Calculations on SiGe [No. 194] with GFN1-xTB (tight binding) yield a cell volume per atom of 18.6 Å³/atom.
Calculations on Mo<sub>2</sub>SSe<sub>3</sub> [No. 156] with rev-vdW-DF2 yield a cell volume per atom of 20.1 Å³/atom.
With rigid-ion Morse (force field), we obtain for MgZnO<sub>2</sub> [No. 156] (+2% (0001) biaxial strain) a cell volume per atom of 11.9 Å³/atom.
With DFT-PBE, we obtain for FeCoB [Fmmm] a cell volume per atom of 8.9 Å³/atom.